First-principles data

tetragonal AgCd₅ (I4/mcm)
functional: DFT (PBEsol)
density of states within about 0.4 eV of the Fermi level: 0.308 states/eV per atom

monoclinic CaGaPd (P2₁/c), +3% biaxial strain in the (100) plane, other dimensions held
functional: DFT (PBEsol)
density of states within about 0.4 eV of the Fermi level: 0.429 states/eV per atom
energy relative to the unstrained cell: 13.76 meV/atom
mean in-plane stress, positive in tension: 3.317 GPa

Sc5GaN6 (C2/m), +1% biaxial strain in the (001) plane
functional: hybrid DFT (HSE06)
longest distance from Sc to its first shell of neighbours: 2.265 Å
strain normal to the (001) plane: -0.409 %

monoclinic AsSb₂SeY₄ (P2/m)
functional: DFT (PBEsol)
lowest optical phonon at the zone centre (negative if imaginary): 73.78 cm⁻¹

K2LiRhF6 (Fm-3m)
functional: hybrid DFT (HSE06)
volume: 13.2 Å³/atom

cubic ordered Mg₀.₂₅Zn₀.₇₅Se (P-43m)
functional: DFT (r2SCAN)
formation energy: -0.99 eV/atom

monoclinic Ag₂GeSn₃Te₆ (C2/m)
functional: SOGGA
density of states within about 0.4 eV of the Fermi level: 0.355 states/eV per atom

monoclinic Cl₉Cs₄I₃Pb₄ (Pm)
functional: DFT (r2SCAN)
lattice constant a: 9.563 Å
lattice constant b: 4.549 Å
lattice constant c: 17.20 Å
density: 4.573 g/cm³
mean distance to the nearest neighbour: 3.030 Å
β of the conventional cell: 91.70 °